Calculated properties

## tetragonal AuAlS₂ [I4/mcm, No. 140], on the lattice of InAlS2
HSE06 results
density of states N(E) averaged over approximately E_F ± 0.2 eV: 0.065 states/eV per atom